Simulation summary

## AgSbP2Se6 [P-31c, No. 163]
r2SCAN results
net spin moment: 0.00 μB/atom

## Ba3Lu2O5S [P4/mmm, No. 123]
r2SCAN results
net spin moment: 0.00 μB/atom

## NaSbSe2 [Pc, No. 7]
r2SCANh results
net spin moment: 0.00 μB/atom

## Ba3FeN3 [P63/m]
r2SCAN results
net spin moment: 0.00 μB/atom

## rubidium dihydrogen orthophosphate (RbH2PO4) [P2_1, No. 4]
r2SCAN results
net spin moment: 0.00 μB/atom

## LuAgS2 [R-3m, No. 166]
r2SCAN results
net spin moment: 0.00 μB/atom

## B2S2O9 [C2, No. 5]
PBE results
net spin moment: 0.00 μB/atom

## KPdI3 [P2/m, No. 10]
r2SCAN results
net spin moment: 0.00 μB/atom

## TaNbCl2F6 [C2]
r2SCAN+rVV10 results
net spin moment: 0.00 μB/atom

## Rb2TlSb3 [R3m, No. 160]
HSEsol results
net spin moment: 0.00 μB/atom

## Pd9As [C2/m, No. 12]
PBE results
net spin moment: 0.00 μB/atom

## Sc2Pt2Sn [Immm, No. 71]
r2SCAN results
net spin moment: 0.00 μB/atom

## Ta3Rh4Al [P4/mmm, No. 123]
PBE results
net spin moment: 0.00 μB/atom

## Cu4SiAs3P5 [P1, No. 1]
HSE06 results
net spin moment: 0.00 μB/atom

## CoBrCl [Pna2_1, No. 33]
r2SCAN+U results
net spin moment: 0.00 μB/atom

## Ba3IrBr3 [Pm-3m]
r2SCAN+rVV10 results
net spin moment: 0.00 μB/atom

## TaReTe4 [Pmma]
r2SCAN+rVV10 results
net spin moment: 0.00 μB/atom

## divanadium pentoxide (V2O5) [Cc, No. 9]
r2SCAN results
net spin moment: 0.00 μB/atom

## YRhPdP2 [I-4m2, No. 119]
r2SCAN results
net spin moment: 0.00 μB/atom

## V2Fe5 [P6/mmm, No. 191]
PBE results
net spin moment: 0.02 μB/atom

## Cr2TiNbO8 [Imm2, No. 44]
r2SCAN+U results
remark: the magnetic order is undecided
net spin moment: 0.42 μB/atom

## Sr2HfTiO6 [P4cc]
r2SCAN results
net spin moment: 0.00 μB/atom

## KSiB2 [I4/mmm, No. 139]
r2SCAN results
net spin moment: 0.00 μB/atom

## Li3CuS2 [R-3c, No. 167]
r2SCAN results
net spin moment: 0.00 μB/atom

## PtSiS [P2_1, No. 4]
r2SCANh results
net spin moment: 0.00 μB/atom

## Ru3O5F [Cmmm]
PBE results
net spin moment: 0.00 μB/atom

## Li5CuO2(O2)3 [Amm2, No. 38]
PBE results
net spin moment: 0.00 μB/atom

## PaRh2In [I4/mmm, No. 139]
r2SCAN results
net spin moment: 0.00 μB/atom

## Ti7W [P-1, No. 2]
r2SCAN results
net spin moment: 0.00 μB/atom

## BiReO5 [P2_1, No. 4]
r2SCAN+rVV10 results
net spin moment: 0.00 μB/atom

## Li10Cu2BN5 [C2/m]
r2SCAN results
net spin moment: 0.00 μB/atom

## Ca2CoO4 [Cmce, No. 64]
r2SCAN+U results
remark: the magnetic order is undecided
net spin moment: 0.14 μB/atom